Calculated properties

Within r2SCAN, NiCuO<sub>4</sub>(110) (Imma, no. 74) (film thickness 6.0 Å) is found to have a work function of 6.67 eV.